DFT results

Formula & Symmetry & Functional & Result \\
\hline
CaLaRh2 & P4/mmm & OFR2 & formation energy -0.45 eV per atom \\
dimanganese nitride (Mn$_{2}$N) & P6$_{3}$/mmc & PBEsol+DMFT & largest lasting moment of a d shell in the paramagnet 0.387 μB; largest instantaneous moment of a d shell 2.035 μB; mass enhancement of the quasiparticles 1.515 \\